DFT (PBEsol) run on trigonal Ga1 Ni4 Sb1 Zr2 (P-3m1) finished: E_f = -0.62 eV per atom
BEEF-vdW run on rhombohedral Ca1 Ge2 P2 (R-3m) (remark: doubtful: it includes the strain energy of another functional's geometry) finished: E_f = -0.44 eV per atom
DFT-LDA run on tetragonal N1 Nb1 O1 Pd1 (P4/nmm) finished: E_f = -0.75 eV per atom
r2SCAN meta-GGA run on tetragonal Au1 Cu1 In8 Ni2 (P422) finished: E_f = -0.13 eV per atom
HSE06 hybrid DFT run on orthorhombic cadmium metavanadate (Amm2) finished: E_f = -2.13 eV per atom
AM05 run on tetragonal Ir3 Mo1 Ta4 (I4/mmm) (remark: doubtful: it includes the strain energy of another functional's geometry) finished: E_f = -0.33 eV per atom
AM05 run on tetragonal Pd3 Pt1 Si4 Zr2 (P-4m2) finished: E_f = -0.85 eV per atom
DFT (PBEsol) run on orthorhombic B6 Mn2 Y1 (Immm) finished: E_f = -0.63 eV per atom
HSE06 hybrid DFT run on tetragonal Cu9 Fe1 Ti2 (P4/mmm) (remark: doubtful: it relaxed to a cell whose proportions differ from the given one's by over 8%) finished: E_f = 0.13 eV per atom
BLYP run on orthorhombic Co1 Hf1 Mn1 Pt1 (Pmmm) finished: E_f = -0.54 eV per atom
r2SCAN+D4 run on monoclinic C6H6N2O4S (Cc) finished: E_f = -0.28 eV per atom
optPBE-vdW run on monoclinic Cu2 Pd1 Sn4 (C2/m) (remark: doubtful: it includes the strain energy of another functional's geometry) finished: E_f = -0.11 eV per atom